{"formula": "α-cristobalite SiO2(101) with 4.9 single silanols per nm²", "case": "band of the rock of CH3 bonded to C (mixed with the C-C stretch of CH3 bonded to C; the 3rd highest in wavenumber of 5 such; 6 modes per cell) at the reacting site after the step O-H* + Hf(OiPr)4 → O-Hf(OiPr)3* + iPrOH, 1.6 nm² cell", "xc": "r2SCAN+rVV10", "remark": "such values missed their lab check in r2SCAN+rVV10; the product may have lower forms", "intensity-weighted harmonic frequency ΣI_iω_i/ΣI_i [1/cm]": 930, "ν̃_harm with H replaced by ²H [1/cm]": 713}